First-principles data

With HSE06, we obtain for Na2Zn2Se3 in C2/c a net spin moment of 0.00 μ_B/atom.

Calculations on 2H-NbTe2 in P63/mmc with rev-vdW-DF2 yield a net spin moment of 0.00 μ_B/atom.

Calculations on ZnGaPS in R3m with HSEsol yield a net spin moment of 0.00 μ_B/atom.

With r²SCAN+rVV10, we obtain for (C4H3O2N2F)(C2H3OF3) in P21 a net spin moment of 0.00 μ_B/atom.

Calculations on Sr3CrO6 in Cmc2_1 with r2SCAN yield a net spin moment of 0.00 μ_B/atom.

With r²SCANh, we obtain for NaNbO2 in P63/mmc a net spin moment of 0.00 μ_B/atom.

With r²SCAN+rVV10, we obtain for La2O2Te in I4/mmm a net spin moment of 0.00 μ_B/atom.

With r2SCAN, we obtain for Sr2AuTaO6 in P2_1/m a net spin moment of 0.00 μ_B/atom.